Simulation summary

Within PBEsol, Pb6S5 (C2/m) (+1% biaxial strain in the (001) plane) (remark: without LO-TO splitting) is found to have a top optical phonon of 227 cm-1.